DFT results

According to DFT (r2SCAN), Nb1 Ru5 Ta4 (P4/mmm, #123) has an elastic stiffness C11 of 403 GPa, an elastic stiffness C12 of 153 GPa, an elastic stiffness C13 of 199 GPa, an elastic stiffness C33 of 359 GPa, an elastic stiffness C44 of 71.9 GPa and an elastic stiffness C66 of 73.4 GPa.